r²SCAN gives triclinic Os9O10 (P-1) (lattice parameters set to Fe9O10 values) an avg. NN distance rNN of 1.955 Å and a mean bond length between the Os site and its 6 nearest neighbours of 2.184 Å.
GGA-PBEsol gives tetragonal Mn2RuGa (P4/mmm) (lattice parameters set to Mn2FeGa values) an avg. NN distance rNN of 2.486 Å and a mean bond length between the Ru site and its 12 nearest neighbours of 2.556 Å.
GGA-PBEsol gives hexagonal Rb2AgCuTe2 (P-6m2) (lattice parameters set to K2AgCuTe2 values) an avg. NN distance rNN of 2.959 Å and a mean bond length between the Rb site and its 12 nearest neighbours of 3.602 Å.
r²SCAN predicts that trigonal HfW4Si3C8 (P3m1) (+3% biaxial strain in (0001), no Poisson relaxation) has an avg. NN distance rNN of 1.996 Å, a shortest bond length from C to its first coordination sphere of 1.949 Å and a largest C–ligand distance in the first coordination shell of 2.250 Å.
GGA-PBEsol gives orthorhombic MoPt2Co (Cmcm) (lattice parameters set to MoRh2Co values) an avg. NN distance rNN of 2.571 Å and a mean bond length between the Pt site and its 12 nearest neighbours of 2.645 Å.
r²SCAN predicts that Sn4Cd2S3Te3 (P2/m) (on the lattice of Sn4Ge2S3Te3) has an avg. NN distance rNN of 2.808 Å and a mean bond length between the Cd site and its 6 nearest neighbours of 2.975 Å.
r²SCAN gives orthorhombic Sn2Si4C3Ge3 (Pmm2) (+2% biaxial strain in (010), no Poisson relaxation) an avg. NN distance rNN of 2.138 Å, a shortest bond length from Sn to its first coordination sphere of 2.261 Å and a largest Sn–ligand distance in the first coordination shell of 2.298 Å.
r²SCAN predicts that Hg3Mg5S7Se (P3m1) (+2% biaxial strain in the (0001) plane, other dimensions held) has an avg. NN distance rNN of 2.508 Å, a shortest bond length from Se to its first coordination sphere of 2.562 Å and a largest Se–ligand distance in the first coordination shell of 2.703 Å.